Simulation summary

Q: What does DFT-r2SCAN give for KPd₂Pb₂ (C2/m)?
A: The ratio of the second-greatest to the greatest of the three principal plasma energies is 0.90, the share of sunlight that a flat surface absorbs is 44 %, the transmittance of daylight through a film 10 nm thick is 32 %, the plasmonic quality −ε1/ε2 at 633 nm is 0.31, the reflectance at 633 nm is 53 % and the contrast of the reflectance between polarisations at 633 nm is 17 points.

Q: What does DFT-r2SCAN give for Ti₂Si₃ (Fmmm)?
A: The ratio of the second-greatest to the greatest of the three principal plasma energies is 0.85, the share of sunlight that a flat surface absorbs is 46 %, the transmittance of daylight through a film 10 nm thick is 25 %, the plasmonic quality −ε1/ε2 at 633 nm is 0.00, the reflectance at 633 nm is 51 % and the contrast of the reflectance between polarisations at 633 nm is 15 points.

Task: estimate the DFT-r2SCAN result for Fe₇Ni₂ (P-3m1).
Answer: ratio of the second-greatest to the greatest of the three principal plasma energies 0.96, share of sunlight that a flat surface absorbs 34 %, transmittance of daylight through a film 10 nm thick 24 %, plasmonic quality −ε1/ε2 at 633 nm 0.40, reflectance at 633 nm 62 % and contrast of the reflectance between polarisations at 633 nm 2 points

Task: estimate the r²SCAN+D4 result for 1T-titanium ditelluride (P-3m1).
Answer: ratio of the second-greatest to the greatest of the three principal plasma energies 1 and share of sunlight that a flat surface absorbs 56 %